DFT results

Task: estimate the r2SCAN with semicore states result for an O atom (bonded to 1 In and 2 Ga at 1.81 to 2.15 Å) in amorphous phase of InGaZnO4 (270 K/ps quench) (pristine, quenched model 6) (remark: such values missed their lab check; a learned potential made the glass).
Answer: quadrupole coupling C_Q of ¹⁷O -4.42 MHz